First-principles data

| compound | symmetry | system | functional | remark | E_form [eV] |
|---|---|---|---|---|---|
| monoclinic Pt4S2Se3Te3 | Pm | neutral Pt-site vacancy (site 2 of 4), 24-atom cell, from the pure elements | LDA | doubtful: it includes the strain energy of another functional's geometry | 2.07 |
| Mg2Pb3S4Se | C2/m | neutral Pb vacancy (next to 3 S and 3 Se), 30-atom cell, from the pure elements | LDA | doubtful: it includes the strain energy of another functional's geometry | 2.04 |